First-principles data

| Compound | Case | Functional | Remark | CTL (0/-1) relative to the o-Hf0.5Zr0.5O2 VBM [eV] |
|---|---|---|---|---|
| O vacancy with added N near the interface of orthorhombic Hf0.5Zr0.5O2(100) on amorphous SiO2 | in orthorhombic Hf0.5Zr0.5O2, 0.3 Å from interface 1 | r2SCAN | one site in one model; a metastable level in HSE06; the same calculation in HSE06 missed its lab check | 1.40 |